{"compound": "monoclinic HfNbO4", "space_group": "Pc, monoclinic", "method": "DFT (PBE)", "density of states within about 0.4 eV of the Fermi energy [states/eV per atom]": 0.421}
{"compound": "monoclinic Ti6CN5", "space_group": "P2/m, monoclinic", "system": "+3% [010] uniaxial strain", "method": "LAK", "remark": "doubtful: the average over energy may be far from the value at the Fermi level itself, and can even change the other way", "density of states within about 0.4 eV of the Fermi energy [states/eV per atom]": 0.387}
{"compound": "hexagonal Mg14AlGa", "space_group": "P-6m2, hexagonal", "method": "optB88-vdW", "density of states within about 0.4 eV of the Fermi energy [states/eV per atom]": 0.395}
{"compound": "orthorhombic HfZrTi2Se8", "space_group": "Pmm2, orthorhombic", "method": "PW91", "remark": "doubtful", "density of states within about 0.4 eV of the Fermi energy [states/eV per atom]": 0.566, "spin polarization near the Fermi level [%]": 41.85}
{"compound": "hexagonal NaMg14Ta", "space_group": "P-6m2, hexagonal", "method": "SCAN", "density of states within about 0.4 eV of the Fermi energy [states/eV per atom]": 0.502}
{"compound": "orthorhombic MgNi2P", "space_group": "Pnma, orthorhombic", "system": "+1% [001] uniaxial strain, lateral dimensions fixed", "method": "r2SCAN meta-GGA", "density of states within about 0.4 eV of the Fermi energy [states/eV per atom]": 0.364}
{"compound": "RuPt2Ni3Si6", "space_group": "P4mm", "method": "optB88-vdW", "density of states within about 0.4 eV of the Fermi energy [states/eV per atom]": 0.295, "spin polarization near the Fermi level [%]": 8.02, "maximum spin magnetic moment on a single atom [μ_B]": 0.468}
{"compound": "trigonal SnReS2Se2", "space_group": "P3m1, trigonal", "method": "DFT (PBE)", "density of states within about 0.4 eV of the Fermi energy [states/eV per atom]": 0.435}